Computed values

We ran DFT-r2SCAN on hexagonal Co3 Cs2 S4 in P6₃/mmc and found that its per-atom electron population of the occupied Cs(5p) states is 6.0, its occupied Cs 5p band center relative to the valence band maximum is -8.89 eV, its per-atom electron population of the occupied Co(3d) states is 7.7, its occupied Co 3d band center relative to the valence band maximum is -1.37 eV, its per-atom electron population of the occupied S(3p) states is 4.7 and its occupied S 3p band center relative to the valence band maximum is -3.62 eV. We ran r2SCAN+rVV10 on triclinic C₁₀H₁₂N₄OS in P1̄ and found that its per-atom electron population of the occupied N(2p) states is 3.4, its occupied N 2p band center relative to the valence band maximum is -5.73 eV, its per-atom electron population of the occupied S(3p) states is 4.4 and its occupied S 3p band center relative to the valence band maximum is -1.51 eV.